With HSEsol, we obtain for a (100) slab of silver copper indium sulfide Ag₂CuInS₄ [I-4] (8.4 Å slab) a density of states within about 0.2 eV of the Fermi energy of 0.271 states/eV per atom. With LDA, we obtain for a thin (001)-oriented layer of intermetallic ScZrBi (with a thickness of about 8 Å, orientation given in the ordered crystal's own axes) a density of states within about 0.2 eV of the Fermi energy of 0.838 states/eV per atom. Calculations on a (101) slab of intermetallic AgCu₅Zn₄ [P4/mmm] (5.7 Å slab) with HSE06 (remark: doubtful: the k-mesh, or the interpolation on it, may be too coarse) yield a density of states within about 0.2 eV of the Fermi energy of 0.206 states/eV per atom. Calculations on a (10-10) slab of intermetallic Ni₂Cu₇ [P-31m] (15.0 Å slab) with r2SCAN yield a density of states within about 0.2 eV of the Fermi energy of 0.541 states/eV per atom. With r2SCAN, we obtain for a thin (100)-oriented layer of intermetallic AgAl (thickness ≈ 9 Å, indexed as {110} in the underlying cubic cell, Ga substituted for the outermost Al) (remark: doubtful) a density of states within about 0.2 eV of the Fermi energy of 0.346 states/eV per atom. With EV93, we obtain for a (10-10) slab of intermetallic TaWCo₄ [P-3m1] (4.0 Å slab) a density of states within about 0.2 eV of the Fermi energy of 1.240 states/eV per atom, a spin polarization near EF of -16.66 % and a highest spin magnetic moment among all atomic sites of 1.128 μ_B. Calculations on the scandium iridium silicide Sc₄Ir₂Si [R-3m] with PBEsol yield a density of states within about 0.2 eV of the Fermi energy of 0.485 states/eV per atom, a G_Hill of 39.66 GPa, a VRH-averaged elastic modulus E of 107.7 GPa, an elastic modulus C11 of 173.7 GPa, an elastic modulus C12 of 118.7 GPa and an elastic modulus C13 of 94.48 GPa. Calculations on MnTa2S6 [C2/m] with rVV10 yield a density of states within about 0.2 eV of the Fermi energy of 0.266 states/eV per atom, a spin polarization near EF of -66.25 %, a G_Hill of 20.97 GPa, a VRH-averaged elastic modulus E of 54.29 GPa, a highest spin magnetic moment among all atomic sites of 1.444 μ_B and a Hill-averaged Poisson ratio of 0.295. Calculations on a (110) slab of intermetallic Ru₃RhAl₄ [P4/mmm] (10.5 Å slab) with r2SCAN yield a density of states within about 0.2 eV of the Fermi energy of 0.733 states/eV per atom. With LDA, we obtain for a (110) slab of B2 YAl (12.6 Å slab) a density of states within about 0.2 eV of the Fermi energy of 0.558 states/eV per atom. With LDA, we obtain for a (100) slab of intermetallic Ti₂Bi [I4/mmm] (6.1 Å slab) a density of states within about 0.2 eV of the Fermi energy of 1.705 states/eV per atom. Calculations on Ni8Sb [I4/mmm] with PBEsol yield a density of states within about 0.2 eV of the Fermi energy of 1.417 states/eV per atom, a spin polarization near EF of -41.65 %, a G_Hill of 80.60 GPa, a VRH-averaged elastic modulus E of 214.7 GPa, an elastic modulus C11 of 348.5 GPa and an elastic modulus C12 of 115.0 GPa.